TaVN2 [P-6m2] | DFT (PBEsol) (remark: doubtful) | density of electronic states g(E) within roughly 0.2 eV on either side of the Fermi level 0.091 states/eV per atom